gaseous SnH2(OH), name: dihydrido(hydroxo)tin
functional: ωB97X-D3(BJ)
maximum Hirshfeld spin population (α − β) of one monoatomic hydrogen ligand on the central tin: 0.09
Hirshfeld spin population on the hydroxo ligand: 0.10

gaseous SnH3(OH)⁻, doublet, anion of: trihydrido(hydroxo)tin
functional: ωB97X-D3(BJ)
remark: the ion is at best metastable
maximum Hirshfeld spin population (α − β) of one monoatomic hydrogen ligand on the central tin: 0.18
Hirshfeld spin population on the hydroxo ligand: 0.22